First-principles data

We ran rev-vdW-DF2 on *AlH(CH3) → *Al(CH3) + *H on Ni2Al3(10-11) (Al-terminated) (remark: this method missed its lab check) and found that its forward activation barrier from the adsorbed reactant is 0.25 eV.

We ran rev-vdW-DF2 on the dissociation of TaI2* into TaI* and I* on the Al-terminated Al3Ta(110) surface precovered with 17.2 Al atoms/nm² (surface cell area 1.4 nm²) (remark: this method missed its lab check on clean surfaces' barriers; the surface itself rearranges; an adsorbed state may be short-lived; the top lies below the separated reactants or products) and found that its forward activation barrier from the adsorbed reactant is 0.26 eV.